Calculated properties

Compound & Symmetry & Case & Functional & Remark & Result \\
\hline
amorphous indium zinc oxide with an atomic In:Zn ratio of 1:2 & - & In atom (bonded to 5 O at 2.07 to 2.51 Å), defect-free, quenched sample 6 & DFT-r2SCAN & such values missed their lab check, which had only other elements; a learned potential made the glass & indium-115 quadrupolar coupling C_Q -146 MHz; asymmetry η$_{Q}$ of the quadrupole coupling tensor 0.60 \\
InGaZnO$_{4}$ & P2/m & N on the O site paired with Sn on the Ga site, with its cations ordered, on the O site with 2 Ga + 2 Zn neighbours at a mean 2.03 Å, net spin 1 μB at charge +3 and 0 μB at charge +2 & DFT-r2SCAN & one charge is never the lowest (negative U); the pair isn't bound at some charges; one charge would lose its carrier to a band; from an extrapolated curve; such values missed their lab check & ΔE$_{rel}$ at q = +3, initial geometry q = +2 0.88 eV; electron–phonon coupling strength (Huang–Rhys factor) in charge state +3, from the geometry of charge state +2 26 \\
Al(Me-amd)(CH$_{3}$)$_{2}$* → Al(Me-amd)(CH$_{3}$)* + CH$_{3}$* on the Al/Ru-terminated RuAl(110) surface & - & Me-amd: N,N'-dimethylacetamidinate & rev-vdW-DF2 & this method puts whole depositions too far uphill & reaction energy relative to isolated adsorbed species, without coadsorbate interactions -0.29 eV \\
additional O atom in a-Ru$_{50}$Zr$_{50}$ & - & mean over cells & r2SCAN on a learned potential's geometries & a learned potential made the glass & mean jump length a along the easiest percolation path 1.4 Å \\